Computed values

[r2SCAN+rVV10] a free-standing (101) film of 8 cation layers cut from polar orthorhombic (Pca21) HfO2, polar axis c, with 1 HF taken up on each face per 36 Å² cell (remark: not checked against measurements): mean cation Bader charge in cation layer 1 (counted from the polarization's positive face) = 2.64 e, mean cation Bader charge in cation layer 2 (counted from the polarization's positive face) = 2.65 e, mean cation Bader charge in cation layer 3 (counted from the polarization's positive face) = 2.66 e, mean cation Bader charge in cation layer 4 (counted from the polarization's positive face) = 2.66 e, mean cation Bader charge in cation layer 5 (counted from the polarization's positive face) = 2.67 e, mean cation Bader charge in cation layer 6 (counted from the polarization's positive face) = 2.67 e
[HSE06] InGaZnO₄ (P2/m, #10), hafnium atom occupying an indium lattice site complexed with a vacant gallium site, ordered-cation model, ground-state structure for each q (remark: not checked against measurements): relaxation volume (charge -1, Fermi level at the valence band top) = 3.1 Å³, relaxation volume (charge -1, Fermi level at the conduction band bottom) = -0.6 Å³
[PBEsol] wurtzite AlN co-doped with Ca (8.33% of cation sites) and V (4.17% of cation sites), stress-free, Al₄₂Ca₄V₂N₄₈ SQS supercell, one configuration, monodomain (remark: the same calculation in r2SCAN+rVV10 missed its lab check): piezoelectric constant d33 = 8.9 pm/V, piezoelectric constant d31 = -3.6 pm/V, piezoelectric constant d15 = -3.5 pm/V, piezoelectric constant d33,f of a clamped film (along c) = 5.95 pm/V
[harmonic transition-state theory on rev-vdW-DF2] reaction cyclo[C(CCH2)CHCHCHCH]* → cyclo[C(C)CHCHCHCH]* + CH2* on Ni-terminated δ-Ni2Si(100) (axes b < a < c) (remark: this method missed its lab check on barriers): log10 of the forward rate constant in s⁻¹ (200 °C) = -0.6, log10 of the forward rate constant in s⁻¹ (300 °C) = 1.8, log10 of the forward rate constant in s⁻¹ (400 °C) = 3.4, log10 of the backward rate constant in s⁻¹ (300 °C, per site at unit coverages) = 8.4, log10 of the reaction probability per collision from the gas (300 °C) = 0.0
[r2SCAN] wurtzite AlN (P63mc), He migration by the interstitial mechanism, path: the lowest for long-range travel along one line, charge 0 (remark: not checked against measurements): migration barrier = 1.76 eV, migration volume (positive if pressure raises the barrier) = 2.0 Å³, slope of the migration barrier with tensile biaxial strain in the (001) plane = -132 meV/%, slope of the migration barrier with tensile strain under uniaxial stress along [100] = -47 meV/%
[HSE06-D3(BJ)//r2SCAN+rVV10] amorphous SiO₂ with 4.1 OH/nm², reaction Ru(tmm)(CO)3 → Ru(tmm)(CO)2* + CO (Ru(tmm)(CO)3 = tricarbonyl(trimethylenemethane)ruthenium) at a full inhibitor layer of (tert-butyl)(dimethylamino)dimethylsilane (bound by SiMe2(tBu)(NMe2) + H* → SiC6H15* + C2H7N; 2.1 per nm²), less one molecule per cell,, slab cell with a surface area of 1.45 nm² (remark: not checked against measurements; one patch of a glass that a learned potential made; the slab has a lower form): transition-state energy (relative to the separated reactants) = 1.16 eV, activation barrier (from the adsorbed state) = 1.85 eV, shift of the transition-state energy by the inhibitor (inhibited less uninhibited surface, each at its best site) = 0.22 eV, reaction energy (from the separated reactants to the adsorbed products) = 0.95 eV, reaction energy (from the separated reactants to the separated products) = 1.15 eV
[optB88-vdW//r2SCAN+rVV10] bare Ru(0001) slab, reaction [C2H5S]* + Ru(tmm)(CO)3 → [C2H5S]Ru(tmm)(CO)2* + CO (Ru(tmm)(CO)3 = tricarbonyl(trimethylenemethane)ruthenium) at a full inhibitor layer of ethanethiol (bound by EtSH → C2H5S* + ½ H2; 6.3 per nm²), less one molecule per cell,, slab cell with a surface area of 1.57 nm² (remark: not checked against measurements; other bonds change too; the top may be a constrained point on the way into the layer): transition-state energy (relative to the separated reactants) = 2.32 eV
[r2SCAN] amorphous oxide with a metal composition of In:Ga:Zn = 4:1:1, O atom (bonded to 3 In and 1 Zn; 3.30 Å from the defect) at an O vacancy holding one H (charge +1; as H on metal; the missing O was bonded to 2 In and 2 Ga; nearest metals Ga at 1.8 Å, Ga at 2.0 Å, In at 2.3 Å, In at 2.4 Å and Ga at 3.4 Å) (remark: not checked against measurements; a learned potential made the glass; without the cell's charged background, about 0.2 eV higher per unit of positive charge; with the core hole its sign may differ): initial-state O 1s binding-energy shift (relative to its element's mean in the defect-free film) = 0.84 eV, initial-state O 1s binding-energy shift (relative to the same atom without the defect) = 0.17 eV
[HSE06] P_In point defect close to the HfO₂/InP(001) interface, In-terminated on the InP side, 3.6 Å into the InP from interface 1, the upper cation-terminated (001) face of InP against HfO2, at a site bonded to 4 P (remark: one site in one model; a metastable level; includes a wider rearrangement of the stack; its depth differs with its charge; this method missed its lab check; includes rebonding): vertical level above valence band of InP (charge +1 to 0) = 1.43 eV, relaxation energy after the vertical transition (charge +1 to 0) = 0.37 eV, vertical level above valence band of InP (charge 0 to +1) = 0.34 eV, relaxation energy after the vertical transition (charge 0 to +1) = 0.72 eV, mass-weighted displacement ΔQ between the charge states (+1/0) = 23.8 amu^½ Å
[HSE06 ΔSCF on r2SCAN+rVV10 geometries] bare β-Si3N4(0001), N atom (bonded to 2 C and Hf, and to Si of the surface; one of 3 alike) of intact adsorbed Hf(NMe2)4, coverage 0.67 per nm² (remark: its lab check passed, but had no case like this; the surface is metastable, as it has a lower form; partly dissociated, with a bond stretched by over 18%): core-level N 1s binding energy (from the vacuum level of the adsorbate-free surface, calibrated to one measured line) = 404.71 eV, core-level N 1s binding-energy shift (relative to the substrate's own line) = 2.05 eV
[harmonic transition-state theory on RPBE//rev-vdW-DF2] the reaction CH2CH* → CH2C* + H* on Si-terminated C54-TiSi2(111): log10 of the forward rate constant in s⁻¹ (200 °C) = 1.5, log10 of the forward rate constant in s⁻¹ (300 °C) = 3.6, log10 of the forward rate constant in s⁻¹ (400 °C) = 5.0, log10 of the backward rate constant in s⁻¹ (300 °C, per site at unit coverages) = 6.2
[HSE06 ΔSCF on r2SCAN+rVV10 geometries] bare (0001) surface of α-Al₂O₃, surface O atom (bonded to 3 Al, and to Hf of the adsorbate; level with the adsorbate-free surface's top heavy atom) beside the adsorbed product of the step HfCl3* → HfCl2* + Cl* (earlier: HfCl4 dissociates at its bond to Cl), adsorbed at an areal density of 0.73/nm² (remark: its lab check passed, but had no case like this; the product may have lower forms): core-level O 1s binding energy (from the vacuum level of the adsorbate-free surface, calibrated to one measured line) = 536.69 eV, core-level O 1s binding-energy shift (relative to the substrate's own line) = 1.46 eV
[r2SCAN on r2SCAN+rVV10 geometries] Si(100)-(2×1):H,NH₂ with one of each on every dimer and all NH₂ along the same edge of the row, surface Si atom (bonded to H and 2 Si, and to O of the adsorbate; 1.6 Å below the adsorbate-free surface's top heavy atom) beside reacted H2O2 (split into H2O (with no bond to the surface) and O (on Si)), adsorbed at an areal density of 0.85/nm² (remark: other products may be lower): Bader charge of Si (ground state) = 1.47 e, Bader charge of Si (with the core hole, counting its charge) = 0.49 e
[a collision-limit estimate on r2SCAN-D4//PBE0-D3(BJ)] gas-phase reaction La(SMe)3 → La(SMe)2 + SMe (remark: not checked against measurements): log10 of an upper bound on the high-pressure rate constant in s⁻¹ (200 °C) = -21.1, log10 of an upper bound on the high-pressure rate constant in s⁻¹ (300 °C) = -14.0, log10 of an upper bound on the high-pressure rate constant in s⁻¹ (400 °C) = -9.0
[PBE0-D3(BJ)] gas-phase reaction Ti(NMe2)3(NEt2) → TiH(NMe2)3 + EtN=CHMe (remark: not checked against measurements): reaction enthalpy at 298 K = 177.1 kJ/mol, reaction entropy at 298 K and 1 bar = 177 J/(mol K)
[CCSD(T)//PBE0-D3(BJ)] gas-phase reaction Mo(N(CH3)2)4 → MoH(N(CH3)2)3 + CH3NCH2 (remark: not checked against measurements; a ground state's spin is unsure): reaction enthalpy at 298 K = 181.6 kJ/mol